Simulation summary

Within r²SCAN, orthorhombic Sc4PSe3 (201) (space group No. 65) is found to have a surface energy of 0.6 J/m2.
Within r²SCAN, orthorhombic BaLa2MgO5 (015) (space group No. 71) is found to have a surface energy of 0.9 J/m2.